First-principles data

According to DFT-r2SCAN, Tl4AsP3S8Se8 (#5) has a hole mass (harmonic mean over directions) of 0.652 m_e.